DFT results

| crystal | space group | system | theory | remark | result | lab value |
|---|---|---|---|---|---|---|
| fcc nickel | - | - | MACE-MPA-0 (machine-learned potential) | - | longitudinal speed of sound in a polycrystal 6.195 km/s; transverse speed of sound in a polycrystal 3.261 km/s; elastic Debye temperature 489.3 K | longitudinal speed of sound = 5777 m/s (fcc, polycrystal), transverse speed of sound = 2929 m/s (293 K, unmagnetized, soft), Debye temperature = 456 K (calorimetric, specific-heat curve fitting) |
| PbGe2Br6 | R-3m | neutral Ge-on-Pb antisite, 36-atom cell | HSE06 hybrid DFT | doubtful: the cells may differ in a second way, such as a distortion that only some of them made, so their differences needn't come from the stated change | theoretical widest gap near the Fermi level 2.935 eV; theoretical gap between filled and empty levels 2.935 eV | - |
| fergusonite yttrium niobate | No. 15 | In(Nb), 1 out of 4 | AM05 | doubtful: it includes the strain energy of another functional's geometry | substitution energy 8.20 eV | - |
| A15 Mo3Al | Pm-3n | As substituting for Mo, 1 in 24 | r2SCAN meta-GGA | - | lattice constant a 4.952 Å; mean distance from the doped site to its 14 nearest neighbours 2.897 Å; change in volume per atom 0.361 % | - |
| tetragonal Y2PdGa | No. 123 | - | DFT (PBEsol) | - | lowest optical phonon at the zone centre (negative if imaginary) 82.42 cm⁻¹ | - |
| orthorhombic VPd2Cu | No. 65 | - | BEEF-vdW | - | volume 14.3 Å³/atom | - |
| YAuSi | P-62m | - | DFT-LDA | - | density of states within about 0.2 eV of the Fermi level 0.191 states/eV per atom | - |
| Ba | - | (0001) film, about 14 Å thick | MS-PBEl | - | work function 2.27 eV | - |
| hexagonal BaPd6Ge4 | No. 187 | Si(Ge) (9-fold site), 1 out of 12 | r2SCAN meta-GGA | - | lattice constant a 7.268 Å; lattice constant c 4.138 Å; mean distance from the doped site to its 9 nearest neighbours 2.546 Å; change in volume per atom -0.596 % | - |
| tetragonal RhPd2In4 | No. 139 | neutral Pd(In), simulation box of 28 atoms | HSE06 hybrid DFT | - | density of states within about 0.4 eV of the Fermi level 0.358 states/eV per atom | - |
| InGaTe3 | P21/c | - | rMS-RPBEl | doubtful: it includes the strain energy of another functional's geometry | formation energy -0.29 eV/atom | - |
| tetragonal Ba2In7Al | No. 115 | neutral In(Al), simulation box of 40 atoms | HSE06 hybrid DFT | - | density of states within about 0.4 eV of the Fermi level 0.240 states/eV per atom | - |